First-principles data

Compound; Space group; Case; Theory; Result
GaAl₂PAs₂(100); #71; 5.4 Å film; DFT-LDA; electronic density of states near the Fermi level (within about 0.2 eV) 0.494 states/eV per atom
Ti4NbGa3; I4/mcm; -; DFT (PBEsol); "elastic stiffness coefficient c13 74.09 GPa; elastic stiffness coefficient c33 243.4 GPa; elastic stiffness coefficient c44 45.77 GPa; highest spin moment of any atom 0.194 Bohr magnetons; Poisson's ratio from the Hill-averaged bulk and shear moduli 0.284; polycrystalline longitudinal sound velocity 5.992 km s⁻¹"
MnFeGe; #157; -; r2SCAN meta-GGA; "length of lattice vector a 6.553 angstrom; c-axis lattice parameter 3.172 angstrom"
ordered Sc₀.₂₅Ga₀.₃₇₅Al₀.₃₇₅N; #6; neutral N monovacancy (VN) (next to 1 Al and 3 Sc), 32-atom cell; sX-LDA; "computed widest band gap in the vicinity of the Fermi level 0.852 eV; computed HOMO-LUMO gap 0.585 eV; total spin magnetic moment of the cell 1 Bohr magnetons; highest spin moment of any atom 0.184 Bohr magnetons"